DFT results

Stillinger-Weber (force field) gives Zn6Te5Se (space group P31m) an elastic constant C44 of 20.98 GPa, a Poisson's ratio (Hill average) of 0.326, a longitudinal speed of sound in a polycrystal of 4.028 km/s, a transverse speed of sound in a polycrystal of 2.048 km/s and an elastic Debye temperature of 226.8 K.

revPBE predicts that trigonal LiAgB2C2 (space group No. 164) has a density of states within about 0.2 eV of the Fermi level of 0.080 states/eV per atom.

HSE06@PBE predicts that tetragonal ordered Ge0.25Si0.75 (space group No. 115) has a calculated smallest direct gap of 1.195 eV.

GGA-PBEsol predicts that rhombohedral GaScO3 (space group No. 148) has a calculated band gap of 4.29 eV.

HSEsol predicts that LiInSnO4 (space group Pmc21) has a calculated smallest direct gap of 3.632 eV.

PET-OMat-S (machine-learned potential) predicts that monoclinic Co4HfZrSi4 (space group No. 12) (+0.75% uniaxial strain along [001]) has a volume of 13.5 Å³/atom.

PET-OMat-S (machine-learned potential) predicts that a two-dimensional crystal of VSnS4 has a formation energy of -0.53 eV/atom.

r²SCAN predicts that tetragonal MnFe (space group No. 123) (+0.8% uniaxial strain along [001]) (remark: doubtful) has a calculated band gap of 0.00 eV.

GGA-PBE predicts that Co4GeSn (space group P-6m2) has a volume of 12.8 Å³/atom.

HSE03 gives a sheet of NiClI a largest spin moment on one atom of 1.529 μB.

LAK predicts that beta-Sn3N4 (space group P63/m) (remark: doubtful) has a hole mass (harmonic mean over directions) of 2.611 m_e.

GLLB-SC predicts that Sr2ZrTiO6 (space group Pmm2) (at 8 GPa) has a calculated smallest direct gap of 4.674 eV.

LDA predicts that trigonal KAlMo2O8 (space group No. 164) (+2.4% biaxial strain in the (0001) plane, other dimensions held) has a calculated band gap of 3.76 eV.

rSCAN gives tetragonal K2SrH2Br2 (space group No. 123) a calculated smallest direct gap of 3.356 eV.

r²SCAN gives Pb2Mg2SeTe3 (space group Pmmm) a density of 6.466 g/cm³, a mean distance to the nearest neighbour of 3.047 Å, a lattice constant a of 4.353 Å, a lattice constant b of 6.257 Å, a lattice constant c of 8.720 Å and a mean distance from the Mg site to its 6 nearest neighbours of 3.097 Å.

HSE06@PBE predicts that orthorhombic Ga3AlP2As2 (space group No. 38) (-2.4% uniaxial strain along [010]) has a calculated band gap of 1.71 eV.